{"compound": "ZnCd2MgTe4", "space_group": "Cm, no. 8", "method": "PET-OMat-S (machine-learned potential)", "bulk modulus K [GPa]": 36}
{"compound": "CuNiPt", "space_group": "P3m1, no. 156", "method": "PET-OMat-S (machine-learned potential)", "bulk modulus K [GPa]": 192}
{"compound": "Hf3CN", "space_group": "R32, no. 155", "method": "MACE-MPA-0 (machine-learned potential)", "bulk modulus K [GPa]": 221}
{"compound": "Cu3Se2", "space_group": "P4mm", "method": "PET-OMat-S (machine-learned potential)", "bulk modulus K [GPa]": 73}